Computed values

## Si(110) surface with its remaining dangling bonds terminated by H, reaction Ge2H6(g) → Ge2H5* + H* (dissociative adsorption) at two bonded surface atoms (bare Si and bare Si), 1.25 nm² cell
RPBE//r2SCAN+rVV10 results
remark: r2SCAN+rVV10 missed its lab check on barriers
activation barrier (from the adsorbed state): 0.27 eV
transition-state energy (relative to the separated reactants): 0.42 eV
overall barrier (largest rise from any state to a later one): 0.42 eV